Relaxed structures from a DFT study of interstitial Ag at the 90° Shockley partial in Si (Fd-3m)

They can include metastable forms and reference structures, such as a clean host or a free molecule. Learned potentials proposed many of the starting structures, and made any amorphous part.

The defect in the dipole's cell (AgSi576, charge +3), relaxed in r2SCAN:
577
Lattice="18.8602 -18.9094 0.0129 21.0645 18.9094 -0.0214 0 0 15.3992" pbc="T T T"
Si 19.641 -16.147 0.017
Si 21.834 -15.349 0.019
Si 15.071 -12.99 0.013
Si 21.736 -12.989 0.012
Si 17.292 -12.201 0.015
Si 23.924 -12.162 0.01
Si 10.549 -9.86 0.015
Si 17.258 -9.835 0.011
Si 23.897 -9.818 0.007
Si 19.483 -9.056 0.009
Si 19.511 -6.694 0.01
Si 26.127 -6.697 0
Si 8.264 -5.884 0.009
Si 15.067 -5.897 0.004
Si 21.737 -5.912 0.006
Si 28.342 -5.933 0.021
Si 21.832 -3.553 0.008
Si 28.389 -3.585 0.038
Si 15.165 -3.53 0.004
Si 3.688 -2.758 0.019
Si 17.437 -2.758 0.003
Si 24.067 -2.786 0.001
Si 17.733 -0.406 0.013
Si 1.089 0.398 0.027
Si 19.969 0.399 -0.006
Si 20.257 2.75 0.006
Si 34.025 2.714 0.017
Si 7.341 2.788 0.001
Si 13.745 2.893 0.015
Si 22.504 3.548 0.005
Si 15.953 3.603 0.005
Si 36.236 3.555 0.003
Si 16.017 5.94 0.009
Si 22.618 5.908 0.004
Si 29.357 5.858 0.016
Si 31.614 6.647 -0.002
Si 18.228 6.709 0.002
Si 24.86 6.683 0.008
Si 11.644 9.061 -0.01
Si 18.252 9.058 0.004
Si 24.896 9.051 0.003
Si 13.851 9.823 0.022
Si 20.46 9.849 -0.002
Si 27.131 9.83 0.013
Si 20.428 12.207 -0.004
Si 27.108 12.206 0
Si 16.027 12.935 -0.011
Si 22.638 12.995 -0.005
Si 22.54 15.356 -0.008
Si 18.114 16.133 -0.012
Si 30.608 -2.869 0.149
Si 3.352 -0.398 0.079
Si 7.632 0.426 0.072
Si 29.339 3.453 0.053
Si 13.829 12.157 0.054
Si 13.348 0.611 0.262
Si 31.18 -0.64 0.661
Si 11.135 0.614 1.254
Si 33.381 -0.597 1.668
Si 11.72 -3.426 1.805
Si 10.578 2.865 1.759
Si 16.327 -16.142 1.942
Si 18.531 -15.343 1.943
Si 18.42 -12.984 1.938
Si 25.023 -12.959 1.922
Si 13.897 -12.251 1.937
Si 20.63 -12.198 1.935
Si 13.891 -9.859 1.929
Si 20.594 -9.839 1.932
Si 27.186 -9.82 1.906
Si 16.13 -9.062 1.938
Si 29.406 -9.095 1.924
Si 9.433 -9.039 1.943
Si 22.804 -9.044 1.933
Si 29.402 -6.775 1.932
Si 16.162 -6.685 1.94
Si 22.831 -6.691 1.932
Si 9.438 -6.635 1.929
Si 18.408 -5.909 1.936
Si 25.048 -5.913 1.925
Si 11.688 -5.824 1.868
Si 25.134 -3.56 1.932
Si 4.838 -3.535 1.948
Si 18.511 -3.543 1.941
Si 33.752 -2.896 1.926
Si 20.76 -2.755 1.932
Si 14.055 -2.702 1.908
Si 21.026 -0.4 1.919
Si 27.578 -0.428 1.917
Si 23.291 0.398 1.885
Si 37.723 0.408 1.917
Si 23.61 2.748 1.922
Si 4.078 2.76 1.933
Si 16.966 2.755 1.936
Si 32.742 3.393 1.933
Si 19.19 3.545 1.933
Si 25.897 3.513 1.948
Si 6.232 3.606 1.904
Si 12.713 3.728 1.919
Si 32.721 5.807 1.922
Si 19.299 5.903 1.929
Si 25.984 5.885 1.928
Si 12.735 6.035 1.93
Si 14.951 6.737 1.933
Si 21.522 6.698 1.928
Si 8.344 6.766 1.861
Si 28.27 9.035 1.937
Si 14.956 9.065 1.944
Si 21.56 9.061 1.927
Si 17.157 9.845 1.929
Si 23.784 9.848 1.926
Si 17.123 12.19 1.928
Si 23.761 12.214 1.923
Si 19.317 12.988 1.922
Si 25.985 13.008 1.926
Si 19.216 15.341 1.914
Si 21.405 16.144 1.915
Si 21.091 18.504 1.925
Si 31.598 -6.015 2.018
Si 27.35 -2.788 1.959
Si 7.063 -2.708 1.955
Si 14.526 -0.374 2.009
Si 4.483 0.412 1.999
Si 16.743 0.399 1.961
Si 30.395 2.649 2.045
Si 28.248 6.635 1.965
Si 31.577 -3.69 2.089
Si 6.794 -0.342 2.106
Si 29.826 0.323 2.339
Si 11.234 -0.344 3.46
Si 34.27 0.348 3.688
Si 9.472 3.681 3.694
Si 26.089 -9.072 3.838
Si 12.776 -9.031 3.846
Si 12.791 -6.632 3.824
Si 10.661 -2.65 3.753
Si 24.287 -0.405 3.832
Si 36.578 -0.414 3.784
Si 1.11 0.406 3.848
Si 26.501 0.384 3.808
Si 33.992 2.711 3.832
Si 13.685 2.781 3.826
Si 22.516 3.544 3.849
Si 36.216 3.538 3.836
Si 22.629 5.91 3.849
Si 9.449 6.006 3.764
Si 24.912 9.068 3.848
Si 20.419 12.197 3.847
Si 27.152 12.254 3.845
Si 22.628 12.986 3.846
Si 22.523 15.345 3.84
Si 18.114 16.147 3.836
Si 19.648 -16.144 3.869
Si 21.839 -15.344 3.869
Si 15.063 -13.005 3.857
Si 21.731 -12.991 3.861
Si 17.287 -12.212 3.86
Si 23.927 -12.196 3.856
Si 10.548 -9.868 3.862
Si 23.887 -9.851 3.855
Si 17.259 -9.845 3.858
Si 19.484 -9.061 3.856
Si 19.517 -6.698 3.856
Si 26.091 -6.744 3.85
Si 28.307 -6.041 3.852
Si 15.051 -5.871 3.863
Si 21.741 -5.907 3.855
Si 8.326 -5.804 3.863
Si 28.326 -3.734 3.866
Si 34.819 -3.609 3.879
Si 15.123 -3.494 3.87
Si 21.844 -3.549 3.853
Si 8.314 -3.39 3.853
Si 3.664 -2.767 3.863
Si 24.069 -2.761 3.851
Si 17.414 -2.745 3.867
Si 3.34 -0.406 3.87
Si 17.714 -0.394 3.924
Si 13.429 0.424 3.901
Si 19.981 0.397 3.877
Si 20.268 2.75 3.856
Si 26.985 2.708 3.891
Si 7.297 2.891 3.856
Si 15.901 3.551 3.855
Si 29.358 5.827 3.916
Si 15.994 5.904 3.858
Si 31.609 6.638 3.855
Si 18.209 6.686 3.852
Si 24.872 6.693 3.85
Si 11.644 6.772 3.85
Si 18.242 9.039 3.85
Si 11.638 9.092 3.857
Si 13.859 9.813 3.875
Si 20.45 9.838 3.851
Si 27.153 9.862 3.855
Si 13.844 12.136 3.907
Si 16.024 12.956 3.859
Si 30.464 -2.876 4.023
Si 29.322 3.428 3.986
Si 7.705 0.601 4.121
Si 29.903 -0.633 4.552
Si 9.908 0.604 5.122
Si 27.69 -0.619 5.536
Si 10.447 2.848 5.627
Si 11.71 -3.436 5.738
Si 33.42 -0.432 5.711
Si 37.704 0.398 5.705
Si 8.358 6.747 5.713
Si 21.107 18.511 5.743
Si 16.301 -16.152 5.786
Si 18.512 -15.356 5.791
Si 18.409 -12.994 5.788
Si 25.022 -12.945 5.795
Si 13.94 -12.204 5.782
Si 20.621 -12.209 5.787
Si 20.583 -9.85 5.785
Si 13.913 -9.828 5.769
Si 27.193 -9.83 5.759
Si 22.792 -9.062 5.778
Si 29.4 -9.066 5.792
Si 9.431 -9.046 5.788
Si 16.147 -9.048 5.78
Si 16.177 -6.68 5.777
Si 22.813 -6.714 5.781
Si 29.397 -6.743 5.8
Si 9.436 -6.646 5.785
Si 31.604 -6.005 5.839
Si 18.42 -5.907 5.779
Si 25.024 -5.947 5.774
Si 11.682 -5.832 5.762
Si 4.823 -3.55 5.779
Si 25.084 -3.611 5.78
Si 18.528 -3.546 5.779
Si 27.292 -2.901 5.77
Si 20.776 -2.752 5.779
Si 33.706 -2.794 5.781
Si 7.035 -2.709 5.769
Si 14.015 -2.697 5.817
Si 21.057 -0.4 5.791
Si 4.324 0.407 5.822
Si 16.582 0.405 5.846
Si 23.292 0.407 5.775
Si 16.953 2.749 5.784
Si 4.08 2.772 5.782
Si 23.598 2.757 5.782
Si 19.186 3.538 5.777
Si 25.869 3.537 5.789
Si 32.861 3.513 5.787
Si 6.241 3.628 5.799
Si 12.659 3.582 5.753
Si 12.703 5.927 5.761
Si 19.297 5.9 5.777
Si 25.973 5.902 5.782
Si 32.784 5.886 5.775
Si 14.917 6.692 5.782
Si 21.523 6.69 5.774
Si 28.229 6.67 5.808
Si 14.94 9.032 5.796
Si 21.56 9.053 5.774
Si 28.261 9.054 5.786
Si 17.148 9.815 5.774
Si 23.784 9.838 5.774
Si 17.125 12.159 5.77
Si 23.756 12.204 5.768
Si 19.312 12.987 5.769
Si 25.979 12.994 5.769
Si 19.218 15.347 5.763
Si 21.411 16.147 5.765
Si 31.581 -3.683 5.892
Si 6.531 -0.376 5.882
Si 14.262 -0.336 5.947
Si 30.638 2.682 5.887
Si 31.239 0.376 6.169
Si 9.815 -0.376 7.308
Si 26.765 0.339 7.539
Si 10.411 -2.683 7.595
Si 24.446 -0.408 7.638
Si 34.521 0.373 7.6
Si 9.467 3.673 7.586
Si 9.441 5.995 7.641
Si 19.642 -16.148 7.717
Si 21.835 -15.349 7.718
Si 15.069 -12.993 7.712
Si 21.736 -12.989 7.712
Si 17.291 -12.201 7.714
Si 23.924 -12.163 7.71
Si 10.55 -9.862 7.715
Si 17.259 -9.834 7.711
Si 23.897 -9.819 7.707
Si 12.785 -9.051 7.696
Si 19.484 -9.053 7.709
Si 26.106 -9.04 7.684
Si 12.813 -6.666 7.673
Si 19.516 -6.689 7.71
Si 26.126 -6.699 7.699
Si 8.264 -5.884 7.708
Si 15.068 -5.897 7.704
Si 21.743 -5.902 7.706
Si 28.339 -5.933 7.72
Si 28.383 -3.589 7.729
Si 34.811 -3.633 7.679
Si 8.188 -3.511 7.697
Si 15.166 -3.53 7.704
Si 21.849 -3.541 7.708
Si 3.688 -2.758 7.718
Si 17.438 -2.757 7.704
Si 24.083 -2.752 7.7
Si 17.735 -0.406 7.713
Si 36.73 -0.41 7.66
Si 1.09 0.398 7.726
Si 19.972 0.398 7.695
Si 20.26 2.75 7.706
Si 27.025 2.699 7.669
Si 34.018 2.707 7.712
Si 7.341 2.788 7.7
Si 13.744 2.893 7.715
Si 29.332 3.44 7.739
Si 22.508 3.546 7.705
Si 15.952 3.604 7.705
Si 36.229 3.551 7.702
Si 29.363 5.836 7.717
Si 16.017 5.94 7.708
Si 22.62 5.907 7.704
Si 31.61 6.648 7.697
Si 11.647 6.738 7.681
Si 18.227 6.709 7.701
Si 24.862 6.684 7.707
Si 11.643 9.061 7.688
Si 18.252 9.058 7.703
Si 24.896 9.051 7.703
Si 13.852 9.819 7.72
Si 20.46 9.849 7.698
Si 27.131 9.831 7.712
Si 20.428 12.208 7.695
Si 27.108 12.207 7.7
Si 16.025 12.939 7.685
Si 22.638 12.996 7.694
Si 22.541 15.357 7.691
Si 18.11 16.134 7.686
Si 30.597 -2.856 7.847
Si 3.353 -0.398 7.779
Si 7.633 0.426 7.771
Si 13.831 12.151 7.75
Si 13.347 0.611 7.961
Si 31.143 -0.613 8.346
Si 11.134 0.614 8.954
Si 33.344 -0.609 9.358
Si 11.72 -3.426 9.505
Si 10.578 2.864 9.459
Si 16.325 -16.143 9.638
Si 18.53 -15.344 9.642
Si 18.42 -12.985 9.636
Si 25.023 -12.96 9.621
Si 13.897 -12.252 9.635
Si 20.63 -12.198 9.635
Si 13.892 -9.86 9.628
Si 20.594 -9.839 9.631
Si 27.185 -9.821 9.605
Si 16.13 -9.062 9.637
Si 29.405 -9.098 9.624
Si 9.433 -9.039 9.641
Si 22.804 -9.043 9.632
Si 29.4 -6.779 9.629
Si 16.164 -6.685 9.64
Si 22.832 -6.69 9.63
Si 9.438 -6.636 9.629
Si 18.41 -5.908 9.635
Si 25.048 -5.91 9.623
Si 11.688 -5.824 9.568
Si 25.139 -3.557 9.625
Si 4.838 -3.535 9.647
Si 18.515 -3.542 9.64
Si 33.752 -2.899 9.622
Si 20.765 -2.752 9.629
Si 14.054 -2.702 9.607
Si 21.043 -0.398 9.613
Si 27.606 -0.427 9.575
Si 23.313 0.393 9.56
Si 37.72 0.407 9.608
Si 23.621 2.744 9.618
Si 4.078 2.759 9.633
Si 16.966 2.755 9.635
Si 32.736 3.391 9.626
Si 19.19 3.546 9.631
Si 25.912 3.499 9.614
Si 6.232 3.606 9.604
Si 12.712 3.728 9.619
Si 32.722 5.805 9.617
Si 19.299 5.904 9.628
Si 25.99 5.875 9.621
Si 12.734 6.035 9.63
Si 14.951 6.736 9.632
Si 21.522 6.698 9.626
Si 8.344 6.765 9.561
Si 28.269 9.035 9.635
Si 14.956 9.064 9.643
Si 21.56 9.061 9.626
Si 17.157 9.844 9.626
Si 23.784 9.848 9.625
Si 17.123 12.189 9.623
Si 23.761 12.214 9.623
Si 19.317 12.988 9.62
Si 25.985 13.008 9.625
Si 19.215 15.341 9.61
Si 21.405 16.143 9.614
Si 21.089 18.504 9.622
Si 31.598 -6.023 9.711
Si 27.355 -2.785 9.654
Si 7.063 -2.708 9.655
Si 14.525 -0.374 9.708
Si 4.484 0.412 9.698
Si 16.741 0.4 9.659
Si 30.388 2.653 9.718
Si 28.25 6.637 9.653
Si 31.581 -3.702 9.769
Si 6.795 -0.343 9.805
Si 29.802 0.349 9.981
Si 11.233 -0.344 11.16
Si 34.274 0.341 11.361
Si 9.472 3.681 11.394
Si 26.089 -9.073 11.537
Si 12.776 -9.03 11.544
Si 26.091 -6.744 11.547
Si 12.791 -6.631 11.523
Si 24.074 -2.759 11.544
Si 10.661 -2.65 11.452
Si 24.293 -0.404 11.519
Si 36.583 -0.416 11.478
Si 1.109 0.405 11.545
Si 26.507 0.392 11.461
Si 33.993 2.706 11.521
Si 13.684 2.781 11.526
Si 22.518 3.543 11.54
Si 36.217 3.537 11.533
Si 22.629 5.909 11.546
Si 9.449 6.005 11.464
Si 31.61 6.64 11.549
Si 24.874 6.689 11.541
Si 18.241 9.04 11.549
Si 24.913 9.065 11.545
Si 20.419 12.197 11.546
Si 27.151 12.254 11.545
Si 22.628 12.985 11.545
Si 22.523 15.345 11.539
Si 18.116 16.145 11.534
Si 19.647 -16.144 11.567
Si 21.838 -15.344 11.568
Si 15.064 -13.006 11.555
Si 21.731 -12.991 11.56
Si 17.288 -12.212 11.559
Si 23.927 -12.196 11.555
Si 10.549 -9.867 11.561
Si 23.887 -9.851 11.554
Si 17.26 -9.845 11.557
Si 19.485 -9.06 11.555
Si 19.518 -6.698 11.555
Si 28.307 -6.045 11.551
Si 15.052 -5.871 11.561
Si 21.742 -5.906 11.553
Si 8.326 -5.804 11.562
Si 28.329 -3.737 11.558
Si 34.825 -3.618 11.568
Si 15.124 -3.494 11.568
Si 21.847 -3.548 11.55
Si 8.314 -3.39 11.553
Si 3.663 -2.767 11.563
Si 17.415 -2.744 11.564
Si 3.34 -0.406 11.568
Si 17.715 -0.393 11.619
Si 13.429 0.424 11.6
Si 19.982 0.397 11.565
Si 20.269 2.75 11.553
Si 26.989 2.713 11.575
Si 7.297 2.891 11.556
Si 15.9 3.552 11.555
Si 29.358 5.834 11.607
Si 15.994 5.905 11.558
Si 18.209 6.687 11.551
Si 11.643 6.771 11.551
Si 11.638 9.091 11.557
Si 13.859 9.812 11.575
Si 20.45 9.838 11.55
Si 27.152 9.862 11.552
Si 13.844 12.135 11.604
Si 16.026 12.949 11.557
Si 30.473 -2.895 11.701
Si 29.324 3.438 11.659
Si 7.704 0.601 11.821
Si 29.938 -0.639 12.156
Si 9.907 0.604 12.822
Si 27.682 -0.631 13.181
Si 10.447 2.848 13.327
Si 11.71 -3.436 13.437
Si 33.505 -0.457 13.409
Si 23.275 0.412 13.449
Si 37.707 0.399 13.401
Si 8.358 6.747 13.413
Si 21.109 18.512 13.441
Si 16.301 -16.152 13.484
Si 18.513 -15.355 13.49
Si 18.41 -12.994 13.488
Si 25.022 -12.945 13.495
Si 13.944 -12.201 13.481
Si 20.621 -12.208 13.486
Si 13.914 -9.826 13.468
Si 20.584 -9.849 13.484
Si 27.193 -9.829 13.459
Si 22.794 -9.061 13.477
Si 29.401 -9.065 13.492
Si 9.432 -9.045 13.487
Si 16.148 -9.047 13.479
Si 16.177 -6.679 13.476
Si 22.814 -6.712 13.48
Si 29.399 -6.742 13.499
Si 9.436 -6.645 13.484
Si 31.607 -6.005 13.537
Si 18.42 -5.907 13.478
Si 25.027 -5.945 13.473
Si 11.682 -5.832 13.461
Si 4.823 -3.551 13.479
Si 25.089 -3.608 13.474
Si 18.525 -3.547 13.477
Si 27.305 -2.909 13.474
Si 20.773 -2.754 13.475
Si 33.72 -2.819 13.479
Si 7.034 -2.709 13.469
Si 14.016 -2.697 13.516
Si 21.045 -0.401 13.484
Si 4.323 0.407 13.521
Si 16.583 0.405 13.544
Si 16.953 2.749 13.483
Si 30.658 2.704 13.548
Si 4.08 2.772 13.482
Si 23.592 2.76 13.479
Si 19.186 3.538 13.474
Si 25.863 3.539 13.47
Si 32.887 3.522 13.484
Si 6.241 3.628 13.499
Si 12.659 3.582 13.453
Si 12.703 5.927 13.462
Si 19.297 5.9 13.476
Si 25.97 5.904 13.478
Si 32.787 5.893 13.471
Si 14.916 6.693 13.482
Si 21.524 6.689 13.472
Si 28.225 6.672 13.499
Si 14.939 9.033 13.497
Si 21.559 9.052 13.473
Si 28.26 9.057 13.485
Si 17.148 9.814 13.475
Si 23.785 9.836 13.471
Si 17.126 12.158 13.471
Si 23.756 12.203 13.467
Si 19.313 12.986 13.469
Si 25.978 12.993 13.469
Si 19.219 15.346 13.463
Si 21.411 16.147 13.465
Si 31.583 -3.682 13.584
Si 6.53 -0.376 13.582
Si 14.262 -0.336 13.646
Si 31.323 0.361 13.757
Si 9.815 -0.376 15.007
Ag 29.088 0.7 14.958
Si 10.411 -2.683 15.295
Si 24.34 -0.443 15.339
Si 26.616 0.343 15.297
Si 34.546 0.385 15.308
Si 9.467 3.673 15.285
Si 9.441 5.996 15.34
Si 12.785 -9.052 15.396
Si 26.107 -9.039 15.383
Si 12.813 -6.667 15.373
Si 34.817 -3.639 15.387
Si 8.188 -3.511 15.397
Si 36.748 -0.41 15.363
Si 26.97 2.721 15.385
Si 11.647 6.739 15.381
